Computed values

gaseous IrCl(OH)⁻, triplet, anion of: chloro(hydroxo)iridium by PBE0-D3(BJ)//ωB97X-D3(BJ) (remark: the singlet is spin-contaminated, so the true gap is probably about twice this) -> singlet–triplet electronic energy gap (E_S − E_T) 0.33 eV
isolated slab with 8 metal-atom layers built from bulk P42/nmc Hf0.5Zr0.5O2 in the (100) orientation, indexed on a 3.6 × 3.6 × 5.2 Å cell, Hf and Zr in alternate planes, with 1 × (O replaced by 2 F) on each face per 37 Å² cell by r2SCAN+rVV10 (remark: the same calculation in HSE06 missed its lab check; it may have no barrier to the lower form; only metastable; the k-mesh can miss a band edge) -> E_vac − E_VBM(bulk) averaged over both surfaces 8.38 eV
single substitutional Pt impurity in the surface plane of Nb(110) by BEEF-vdW on rescaled rev-vdW-DF2 geometries (remark: the same calculation in rev-vdW-DF2 missed its lab check on pure metals) -> E_f(Pt_Nb) with respect to solid Pt and Nb -1.77 eV, impurity segregation energy, E(this site) − E(same site type 4.6 Å deep) 0.00 eV
cubic MgCu4In [F-43m, #216] by hybrid DFT (HSE06) (remark: not checked against measurements) -> Fermi surface area (both spin channels included) 38.5 Å⁻², mean Fermi velocity v_F 10.3 ×10⁵ m/s, electronic density of states at the Fermi energy, N(E_F) 0.381 states/(eV atom)
gaseous WHCl2⁺, triplet, cation of: dichlorohydridotungsten by B2GP-PLYP-D3(BJ)//ωB97X-D3(BJ) (remark: the singlet is spin-contaminated, so the true gap is probably about twice this) -> singlet–triplet electronic energy gap (E_S − E_T) 0.34 eV
gas-phase dissociative electron attachment e⁻ + TeMe(SiH3) → TeMe + SiH3⁻ by PBE0-D3(BJ)//ωB97X-D3(BJ) (remark: not checked against measurements) -> reaction threshold energy from thermochemistry at 0 K 1.27 eV
gaseous triethylantimony (SbEt3), C atom (bonded to 3 H and C; one of 3 alike), isolated molecule by r2SCAN on r2SCAN+rVV10 geometries -> C Bader charge (ground state) 0.00 e, q_Bader(C) with the core hole (hole charge included) -1.11 e
amorphous SiO2 surface bearing 4.1 OH groups per nm², MoO2Cl2 adsorbed on a full inhibitor layer of benzotriazole (bound by benzotriazole + OH* → C6H4N3* + H2O; 2.1 per nm²), 1.45 nm² cell by HSE06-D3(BJ)//r2SCAN+rVV10 (remark: not checked against measurements; one patch of a glass that a learned potential made; the slab has a lower form) -> energy change on adsorption of the intact molecule (negative if bound) -1.20 eV
ZnInGaO4 [R3m], Be on Ga's site, ordered model, charge -1, no free-carrier scattering, 1e20 defects/cm³ by HSE06 (partly with r2SCAN force constants) + T-matrix and Boltzmann transport (remark: the same calculation in r2SCAN missed its lab check on dopants that give free carriers; the defect's scattering is probably a little low; the real, disordered material conducts heat much less well) -> ⟨τ_ph-def⁻¹⟩ at 0.5 THz (IFC perturbation only) 0.020 ns⁻¹, ⟨τ_ph-def⁻¹⟩ at 1 THz (IFC perturbation only) 0.26 ns⁻¹, ⟨τ_ph-def⁻¹⟩ at 1.5 THz (IFC perturbation only) 1.3 ns⁻¹, ⟨τ_ph-def⁻¹⟩ at 2 THz (IFC perturbation only) 5.6 ns⁻¹, ⟨τ_ph-def⁻¹⟩ at 3 THz (IFC perturbation only) 50 ns⁻¹, ⟨τ_ph-def⁻¹⟩ at 4 THz (IFC perturbation only) 72 ns⁻¹
a free-standing (010) film of 6 cation layers cut from polar orthorhombic (Pca21) ZrO2, polar axis c, with 1 × (O replaced by 2 Cl) on each face per 27 Å² cell by r2SCAN+rVV10 (remark: not checked against measurements) -> percent change in the distance between cation planes 1 and 2 with respect to the bulk (counting inward from each surface and averaging the two) -0.6 %, percent change in the distance between cation planes 2 and 3 with respect to the bulk (counting inward from each surface and averaging the two) 0.2 %, percent change in the distance between cation planes 3 and 4 with respect to the bulk (counting inward from each surface and averaging the two) -0.3 %
neutral As atom interacting with a neutral Y atom in vacuum, lowest electronic state found, classical scattering by the repulsive part of the potential, by centre-of-mass energy by scalar-relativistic Hartree-Fock (remark: not checked against measurements) -> momentum transfer cross-section σ_mt at a collision energy of 100 eV 4.67 Å², momentum transfer cross-section σ_mt at a collision energy of 300 eV 2.80 Å², momentum transfer cross-section σ_mt at a collision energy of 1000 eV 1.47 Å², momentum transfer cross-section σ_mt at a collision energy of 3000 eV 0.781 Å²
NiSi [Pnma], MnP-type structure, axes b < a < c, in shear on (100) along [010], other stresses relaxed by DFT (r2SCAN) -> interatomic distance of the most elongated Ni-Si neighbor pair at 0% applied shear strain 2.389 angstrom, interatomic distance of the most elongated Ni-Si neighbor pair at 1.4% applied shear strain 2.407 angstrom, interatomic distance of the most elongated Ni-Si neighbor pair at 3.5% applied shear strain 2.437 angstrom, interatomic distance of the most elongated Ni-Si neighbor pair at 7% applied shear strain 2.494 angstrom, interatomic distance of the most elongated Ni-Si neighbor pair at 10.5% applied shear strain 2.565 angstrom, interatomic distance of the most elongated Ni-Si neighbor pair at 10.9% applied shear strain 2.575 angstrom
amorphous Si3N4, surface groups: 4.3 NH2/nm² + 4.3 NH/nm², H2 adsorbed on a full inhibitor layer of acetic acid (bound by AcOH + NH2* → C2H3O2* + NH3; 4.3 per nm²), 1.16 nm² cell by HSE06-D3(BJ)//r2SCAN+rVV10 (remark: r2SCAN+rVV10 missed its lab check on layers' densities and losses; one patch of a glass that a learned potential made; the slab has a lower form) -> energy change on adsorption of the intact molecule (negative if bound) -0.10 eV
monoclinic HfO2 [P2_1/c, #14], C–vacancy defect pair (CO–VO), charge +1, spin 1/2, on the O site with 4 Hf at a mean 2.20 Å and the O site with 3 Hf at a mean 2.08 Å, about C1 symmetry, nucleus: Hf with 6 O at 2.05 to 2.28 Å and 1 C at 2.37 Å, 2.37 Å from the atom with the most spin by hybrid DFT (HSE06) (remark: this charge is never the stable one; the isotropic part lacks core polarization) -> principal component of A(¹⁷⁷Hf) with the smallest absolute value 22.6 MHz, ¹⁷⁷Hf HFC principal value A_ii (second largest in magnitude) 24.3 MHz, ¹⁷⁷Hf HFC principal value A_ii (greatest in magnitude) 40.2 MHz
gas-phase dissociation AlMe3 → AlMe2 + CH3 by PBE0-D3(BJ)//ωB97X-D3(BJ) (remark: not checked against measurements) -> bond dissociation energy (BDE) at 0 K 3.38 eV
vacancy-compensated antipolar Pbca-Hf0.5Zr0.5O2 (6.25 cation% Y, 6.25 cation% Gd, 3.12% of O sites vacant), stress-free, one quasi-random Hf14Zr14Y2Gd2O62 cell by r2SCAN+rVV10 -> Y effective coordination number 6.6, mean bond length around Y 2.277 angstrom, Hf effective coordination number 6.6, mean bond length around Hf 2.125 angstrom, Zr effective coordination number 6.6, mean bond length around Zr 2.143 angstrom
interstitial hydrogen in amorphous indium gallium zinc oxide (In:Ga:Zn = 1:3:2), 168-atom sample no. 1 by DD-PBE0 + transition-state theory with r2SCAN prefactors (remark: a learned potential made the glass; the activation energy is too high, to judge by measurements) -> Arrhenius E_a of defect diffusivity D, charge +1, 100–400 °C 1.38 eV, log10 of the diffusion pre-exponential factor D_0 in cm²/s, charge state +1, 100 to 400 °C -1.1
[1-100](22-43) symmetric tilt GB (tilt axis, then GB plane) in hcp Re by DFT (r2SCAN) (remark: this method missed its lab check) -> GBE 1.579 J/m2, interfacial excess volume per unit area 0.16 angstrom
the reaction NH3* → NH2* + H* on Mo(321) by r2SCAN+rVV10//rev-vdW-DF2 (remark: not checked against measurements) -> energy of reaction with all species adsorbed separately -1.47 eV
reaction Ta(CH3O)5(g) + 2 SiH3CH3(g) → TaSi2(s) + 5 CO(g) + 19/2 H2(g) + 2 CH4(g) by CCSD(T) with measured sublimation enthalpies and rev-vdW-DF2's formation energy of the solid -> ΔH(298 K) of reaction 6.39 eV
neutral B atom interacting with a neutral C atom in vacuum, lowest electronic state found, spin-unrestricted by scalar-relativistic r2SCAN -> N↑ − N↓ at 0.6 Å separation 1, N↑ − N↓ at 0.7 Å separation 1, N↑ − N↓ at 0.8 Å separation 1, N↑ − N↓ at 0.9 Å separation 1, N↑ − N↓ at 1 Å separation 3, N↑ − N↓ at 1.1 Å separation 3
otherwise H-saturated Si(001)(2×1) containing rebonded SB steps, reaction GeH3* + H* → GeH2* + H2(g) (elimination from an adsorbed fragment; the group's H leaves with the other site's H, and its Ge atom bonds to that site) at two neighbouring rebonded atoms at a step's foot (Si-GeH3 and Si-H), 4.73 nm² cell by transition-state theory on r2SCAN+rVV10 (remark: not checked against measurements) -> log10 of k in 1/s for the activated step at a temperature of 400 °C -7.1, log10 of k in 1/s for the activated step at a temperature of 600 °C -2.5, log10 of k in 1/s for the activated step at a temperature of 800 °C 0.4, log10 of k in 1/s for the activated step at a temperature of 1000 °C 2.4
substitutional Al on the Hf site in amorphous Hf41Si11N48, mean over sites by RPBE on r2SCAN geometries (remark: not checked against measurements; a learned potential made the glass) -> substitution energy relative to bulk Al and bulk Hf 1.63 eV
3C-SiC [F-43m], O on C's site next to a vacancy of C, 3C polytype, charge +1, spin 1/2, about Cs symmetry, nucleus: C with 4 Si at 1.87 to 2.02 Å, 3.42 Å from the atom with the most spin, mean of 2 alike by r2SCAN on HSE06 geometries -> Voronoi spin population of the atom 0.052 electrons